When TaW3B4 (Imm2) is calculated with DFT-r2SCAN, the magnetic moment is 0.00 μB/atom.

When CsKMgBr2Cl2 (Pmc2_1) is calculated with DFT-r2SCAN, the magnetic moment is 0.00 μB/atom.

We ran r2SCAN+rVV10 on In2Se3 (Cc) and found that its magnetic moment is 0.00 μB/atom.

We ran DFT-r2SCAN on LaNiGa2 (Cmmm) and found that its magnetic moment is 0.00 μB/atom.

We ran DFT-r2SCAN on NaTlZn3O4 (P2_1/c) and found that its magnetic moment is 0.00 μB/atom.

When ordered Ga0.5Al0.5Bi (I-42d) is calculated with DFT (LDA), the magnetic moment is 0.00 μB/atom.

We ran rev-vdW-DF2 on In2Ga2Te3 (R-3m) and found that its magnetic moment is 0.00 μB/atom.

When NbS2 (C2/m) is calculated with rev-vdW-DF2, the magnetic moment is 0.00 μB/atom.

We ran r2SCAN+rVV10 on Y2PSe (P4/mmm) and found that its magnetic moment is 0.00 μB/atom.

When La2CuO4 (Cmce) is calculated with r2SCAN+U, the magnetic moment is 0.00 μB/atom.

When Sc5Zr2NbP8 (R3m) is calculated with DFT-r2SCAN, the magnetic moment is 0.00 μB/atom.

We ran DFT-HSE06 on InGa3N4 (Cm) and found that its magnetic moment is 0.00 μB/atom.

When Mo4TcSi3 (I4/mcm) is calculated with DFT-r2SCAN, the magnetic moment is 0.00 μB/atom.

When Nb2O3F3 (C2/c) is calculated with DFT-r2SCAN (remark: the magnetic order is undecided), the magnetic moment is 0.10 μB/atom.

When hexagonal InGaO3 is calculated with DFT-r2SCAN, the magnetic moment is 0.00 μB/atom.

When KMn4GeAs2 (P4/mmm) is calculated with DFT-r2SCAN, the magnetic moment is 0.00 μB/atom.

We ran r2SCAN+U on BaCu2O4 (Pnma) and found that its magnetic moment is 0.00 μB/atom.

We ran DFT-r2SCAN on orthorhombic TiNiSi (Pnma) and found that its magnetic moment is 0.00 μB/atom.

We ran r2SCAN+rVV10 on CuAu3Ga3AlTe8 (P-4) and found that its magnetic moment is 0.00 μB/atom.

When TmZr3 (P6_3/mmc) is calculated with DFT-r2SCAN (remark: 4f moments left out), the magnetic moment is 0.00 μB/atom.

We ran r2SCAN+rVV10 on ZnHf4S8 (F-43m) and found that its magnetic moment is 0.00 μB/atom.

When NaLiMnTe2 (P3m1) is calculated with r2SCAN+rVV10, the magnetic moment is 0.00 μB/atom.

When rhombohedral KNbO3 (R3m) is calculated with r2SCANh, the magnetic moment is 0.00 μB/atom.

When NaSnBi3 (R3m) is calculated with r2SCAN+rVV10, the magnetic moment is 0.00 μB/atom.

We ran DFT-PBEsol on Cs3AgAl4O8 (P-1) and found that its magnetic moment is 0.00 μB/atom.

When Ba6PtHf5O18 (R-3m) is calculated with DFT-r2SCAN, the magnetic moment is 0.00 μB/atom.

When MoCu3Ga3 (R3) is calculated with DFT-r2SCAN, the magnetic moment is 0.00 μB/atom.

When Be12BC5 (P-3m1) is calculated with DFT-PBEsol, the magnetic moment is 0.00 μB/atom.

We ran DFT-PBEsol on ScCoBC (P4/nmm) (remark: the magnetic order is undecided) and found that its magnetic moment is 0.00 μB/atom.

We ran DFT-r2SCAN on Hf7TiO16 (P-42m) and found that its magnetic moment is 0.00 μB/atom.

We ran DFT-r2SCAN on YTiSbO6 (Pna2_1) and found that its magnetic moment is 0.00 μB/atom.

We ran DFT-r2SCAN on ordered Ga0.25Al0.75 (P6_3/mmc) and found that its magnetic moment is 0.00 μB/atom.